DFT results

Within r²SCAN, LiGeSbO$_5$ (space group C2/c, monoclinic) is found to have a valence-band separation E$_{v1}$ − E$_{v2}$ of 0.26 eV.
Within r2SCAN+rVV10, bismuth diselenide (BiSe$_2$) (space group C2/m, monoclinic) is found to have a valence-band separation E$_{v1}$ − E$_{v2}$ of 0.04 eV.
C$_3$H$_7$N$_3$O$_4$S (space group P2$_1$/c, monoclinic) was studied in r2SCAN+rVV10, where its valence-band separation E$_{v1}$ − E$_{v2}$ equals 0.00 eV.
LaSc(BO$_3$)$_2$ (space group R$\bar{3}$, rhombohedral) was studied in r²SCAN, where its valence-band separation E$_{v1}$ − E$_{v2}$ equals 0.19 eV.
K2Mg(CO3)2·4H2O (space group P21/c) was studied in r2SCAN+rVV10, where its valence-band separation E$_{v1}$ − E$_{v2}$ equals 0.00 eV.
Within r²SCAN, CsSF$_5$ (space group P2$_1$/m, monoclinic) is found to have a valence-band separation E$_{v1}$ − E$_{v2}$ of 0.00 eV.
Within r2SCAN+rVV10, Fr$_2$SnAs$_2$S$_6$ (space group P$\bar{3}$m1, trigonal) is found to have a valence-band separation E$_{v1}$ − E$_{v2}$ of 0.29 eV.
NaTlZrF6 (space group P-31c) was studied in r²SCAN, where its valence-band separation E$_{v1}$ − E$_{v2}$ equals 0.32 eV.
Within r²SCAN, InClF2 (space group P42/mnm) is found to have a valence-band separation E$_{v1}$ − E$_{v2}$ of 0.00 eV.
BiPoI (space group P3m1, trigonal) was studied in r2SCAN+rVV10, where its valence-band separation E$_{v1}$ − E$_{v2}$ equals 0.61 eV.
CsAgPSe3 (space group P21/c) was studied in r2SCAN+rVV10, where its valence-band separation E$_{v1}$ − E$_{v2}$ equals 0.17 eV.
Within r2SCAN+rVV10, dicesium trisulfide (Cs$_2$S$_3$) (space group Cmc2$_1$, orthorhombic) is found to have a valence-band separation E$_{v1}$ − E$_{v2}$ of 0.00 eV.